Formula; Symmetry; System; Method; Remark; Result
rhombohedral scandium aluminum oxide ScAlO3; R3c, No. 161; -3.6% uniaxial deformation along [0001]; HSE06; -; computed minimum direct band gap 6.635 eV
Pb2TiSnO6; P4/mmm; -; PBE; -; V/N 13.4 Å³/atom
orthorhombic manganese cobalt titanium oxide MnCoTiO4; Cmcm, No. 63; -; PBE+U; -; "unit-cell parameter a 5.975 Å; lattice parameter b 8.873 Å; c lattice constant 6.550 Å"
SnTe2; -; sheet; PW91; -; DOS within ~0.2 eV of EF 0.520 states/eV per atom
LaBiAl2O6; R32; +1.5% biaxial strain in the (0001) plane, other dimensions held; PBE; -; "average nearest-neighbor distance 2.049 Å; minimum distance from O to its nearest neighbors 1.943 Å; distance from oxygen to the furthest atom in its first coordination sphere 1.957 Å"
C15 TaCo2; Fd-3m; -; PBEsol; -; "DOS within ~0.2 eV of EF 1.434 states/eV per atom; spin polarisation of the electronic states near the Fermi level -21.55 %; maximum local spin moment 0.361 Bohr magnetons"
monoclinic Pd2Ni2GeSi3; Pm, No. 6; biaxially strained by -1.2% in the (010) plane; PBE; doubtful; energy difference ΔE with respect to the unstrained lattice 1.039 meV/atom
hexagonal Ag-In compound AgIn; P-6m2, No. 187; +2.25% strain along the [11-20] axis, no transverse cell relaxation; r2SCAN; -; min. optical phonon freq. at Γ (imag. as negative) 65.67 cm^-1
monoclinic PdPtGeSi; Pm, No. 6; -; PW91; -; DOS at EF 0.297 states/eV per atom
tetragonal Li5GaN2Te; P4/mmm, No. 123; -; LDA; -; "unit-cell parameter a 4.249 Å; c lattice constant 7.361 Å; crystal density 3.248 g/cm³; average nearest-neighbor distance 2.067 Å"
RuCo4Si10; Immm; -; LDA; -; computed band gap 0.00 eV
orthorhombic cesium gold bromide CsAu2Br3; Cmcm, No. 63; -; PBE+D3; doubtful: it includes the strain energy of another functional's geometry; formation energy from the elements -0.69 eV per atom